SiO$_{2}$(101) (α-cristobalite, 4.9 single silanols/nm²), band of the bend of OH bonded to Si (mixed with the Si-O stretch of OH bonded to Si; one mode per cell) at the reacting site after the step O-HfBr3* + H2S → O-HfBr2(SH)* + HBr (earlier: HfBr4 binds at O-H and loses Br as HBr), 1.6 nm² supercell by rev-vdW-DF2 (remark: not checked against measurements; the product may have lower forms) → I$_{IR}$ per cell (E ⊥ surface) 23 km/mol
otherwise hydrogen-saturated 2×1 silicon (001) surface, band of the bend of GeH bonded to Ge and two Si (the lower in wavenumber of 2 such; one mode per cell) at the reacting site after the step H2O(g) → OH* + H* (at the two atoms of one dimer (bare Ge and bare Ge)), 2.4 nm² supercell by rev-vdW-DF2 (remark: not checked against measurements; the product may have lower forms) → I$_{IR}$ per cell (E ⊥ surface) 0.6 km/mol